Calculated properties

As measured, ZnSe (P63mc) has a density of 5.266 g/cm³ (wurtzite) and a = 4, c = 6.54 Å (wurtzite, 300 K). When wurtzite ZnSe in P63mc is calculated with DFT (PBEsol), the theoretical density is 5.354 g/cm^3, the average nearest-neighbour interatomic distance is 2.440 Å, the cell length a is 3.978 Å, the lattice constant c is 6.535 Å and the average nearest-neighbor distance at the 4-coordinate Se site is 2.441 Å.

When YGaN₂ in I4₁/amd, no. 141 is calculated with DFT (PBEsol), the theoretical density is 6.325 g/cm^3, the average nearest-neighbour interatomic distance is 2.045 Å, the cell length a is 4.802 Å, the lattice constant c is 8.501 Å and the average nearest-neighbor distance at the 6-coordinate Ga site is 2.259 Å.

We ran DFT (PBEsol) on BaFe₂P₂I₂ in Immm, no. 71 (remark: doubtful: the cells may differ in a second way, such as a distortion that only some of them made, so their differences needn't come from the stated change) and found that its theoretical density is 5.123 g/cm^3, its average nearest-neighbour interatomic distance is 2.400 Å, its cell length a is 5.091 Å, its cell parameter along the b axis is 7.140 Å, its lattice constant c is 10.07 Å and its average nearest-neighbor distance at the 2-coordinate I site is 2.602 Å.

We ran DFT (PBEsol) on ordered In₀.₇₅Ga₀.₂₅P in I422, no. 97 and found that its theoretical density is 5.772 g/cm^3, its average nearest-neighbour interatomic distance is 2.704 Å, its cell length a is 6.746 Å, its lattice constant c is 6.804 Å and its average nearest-neighbor distance at the 2-coordinate P site is 2.620 Å.

When ScPb₂BiO₆ in Imm2, no. 44 is calculated with DFT (PBE), the theoretical density is 8.419 g/cm^3, the average nearest-neighbour interatomic distance is 2.126 Å, the cell length a is 5.932 Å, the cell parameter along the b axis is 8.355 Å, the lattice constant c is 6.084 Å and the average nearest-neighbor distance at the 6-coordinate Bi site is 2.121 Å.

We ran rVV10 on WSn₃Se₈ in P3̄m1, no. 164 and found that its theoretical density is 6.307 g/cm^3, its average nearest-neighbour interatomic distance is 2.726 Å, its cell length a is 3.813 Å, its lattice constant c is 24.50 Å and its average nearest-neighbor distance at the 6-coordinate W site is 2.653 Å.

When MnFe in P4/mmm, no. 123 is calculated with DFT (PBEsol) (remark: doubtful: the run may have ended in a false, metastable or unconverged electronic or spin state), the theoretical density is 9.125 g/cm^3, the average nearest-neighbour interatomic distance is 2.425 Å, the cell length a is 2.425 Å, the lattice constant c is 3.429 Å and the average nearest-neighbor distance at the 12-coordinate Mn site is 2.425 Å.

When AlNbO₄ in P2₁, no. 4 is calculated with DFT (PBE), the theoretical density is 4.320 g/cm^3, the average nearest-neighbour interatomic distance is 1.848 Å, the cell length a is 3.620 Å, the cell parameter along the b axis is 4.777 Å, the lattice constant c is 8.286 Å and the β (conventional cell) is 99.42 degrees.